Calculated properties

At the DFT-r2SCAN level, Ba8Zn2Ga (C2/m) shows a ρλ along the worst axis of 62.9 ×10⁻¹⁶ Ω m² and a degree of spin polarization of the current of -16 %. At the DFT-r2SCAN level, AmCuOTe (P4/nmm, no. 129) shows a ρλ along the worst axis of 171 ×10⁻¹⁶ Ω m² and a degree of spin polarization of the current of 31 %. At the r2SCAN+U level, In4MnCaO8 (R3m, no. 160) shows a ρλ along the worst axis of 508 ×10⁻¹⁶ Ω m². At the DFT-r2SCAN level, SrRuSn3 (I4mm) shows a ρλ along the worst axis of 17.0 ×10⁻¹⁶ Ω m². According to DFT-r2SCAN, Ag10YBa (Pmmm, no. 47) has a ρλ along the worst axis of 23.6 ×10⁻¹⁶ Ω m². At the DFT-r2SCAN level, Au2Pt2Pd5 (P-1, no. 2) shows a ρλ along the worst axis of 11.7 ×10⁻¹⁶ Ω m² and a degree of spin polarization of the current of 28 %. According to r2SCAN+rVV10, Bi2Sn6Pd (P-62m, no. 189) has a ρλ along the worst axis of 19.2 ×10⁻¹⁶ Ω m². According to DFT-r2SCAN, PdScB4 (Pbam, no. 55) has a ρλ along the worst axis of 33.9 ×10⁻¹⁶ Ω m². At the DFT-r2SCAN level, Zn5Ba2Ge3 (Ibam, no. 72) shows a ρλ along the worst axis of 37.2 ×10⁻¹⁶ Ω m². According to DFT-r2SCAN, In2Au3Sb2 (C2/m, no. 12) has a ρλ along the worst axis of 19.8 ×10⁻¹⁶ Ω m². At the DFT-r2SCAN level, Zn2Zr2Sc (Cmcm, no. 63) shows a ρλ along the worst axis of 46.2 ×10⁻¹⁶ Ω m². According to DFT-r2SCAN, In2Au3 (P-3m1, no. 164) has a ρλ along the worst axis of 15.0 ×10⁻¹⁶ Ω m².